Computed values

Hf-substituted GaN (P63mc, Ga-site dopant fraction 6.25%, dopant concentration 2.7×10²¹ cm⁻³), periodic neutral impurities, r2SCAN lattice of the undoped host, spin-orbit coupling neglected; HSE06 on r2SCAN geometries (remark: not checked against measurements); average position of the lowest Hf d state in the conduction band above E_VBM: 5.22 eV; bottom edge of the lowest conduction-band Hf d level, measured from the VBM: 5.03 eV; lowest CB-resonant Hf d band top above the valence-band top: 5.52 eV; filling of the lowest hafnium d level in the conduction band: 0.0 %; Hf contribution to the lowest Hf d level in the conduction band: 52 %